## hexagonal CdSe, carbon at an interstitial site
HSE results
distance from the C atom to its nearest neighbour, Se (charge +3): 1.89 Å
distance from the C atom to its nearest neighbour, Se (charge +1): 1.74 Å
distance from the C atom to its nearest neighbour, Se (charge 0): 1.82 Å